breakdown of Si(CH3)(OH) already adsorbed on ruthenium (0001) into CH3* and SiOH*
functional: harmonic transition-state theory on rev-vdW-DF2
remark: this method missed its lab check on barriers
log10(kf/s⁻¹) at 200 °C: 9.0
log10(kf/s⁻¹) at 300 °C: 9.8
log10(kf/s⁻¹) at 400 °C: 10.3
log10 of the reverse rate constant in s⁻¹ at 300 °C, per site at unit coverages: 5.8

C–C bond cleavage in C2* to give 2 C* on Rh(211)
functional: harmonic transition-state theory on RPBE//rev-vdW-DF2
log10(kf/s⁻¹) at 200 °C: -1.4
log10(kf/s⁻¹) at 300 °C: 1.2
log10(kf/s⁻¹) at 400 °C: 3.0
log10 of the reverse rate constant in s⁻¹ at 300 °C, per site at unit coverages: -3.4

the reaction CH2CHCCH* → CH2CHCC* + H* on Mo(110)
functional: harmonic transition-state theory on r2SCAN+rVV10//rev-vdW-DF2
remark: the same calculation in rev-vdW-DF2 missed its lab check on barriers
log10(kf/s⁻¹) at 200 °C: 2.4
log10(kf/s⁻¹) at 300 °C: 4.4
log10(kf/s⁻¹) at 400 °C: 5.7
log10 of the reverse rate constant in s⁻¹ at 300 °C, per site at unit coverages: 2.9
log10 of the reactive sticking coefficient at 300 °C: 0.0

the reaction Ir(CH2CHCH2)* → Ir(CH2CCH2)* + H* on Ir(111)
functional: harmonic transition-state theory on r2SCAN+rVV10//rev-vdW-DF2
remark: the same calculation in rev-vdW-DF2 missed its lab check on barriers
log10(kf/s⁻¹) at 200 °C: 3.4
log10(kf/s⁻¹) at 300 °C: 4.9
log10(kf/s⁻¹) at 400 °C: 5.9
log10 of the reverse rate constant in s⁻¹ at 300 °C, per site at unit coverages: 7.1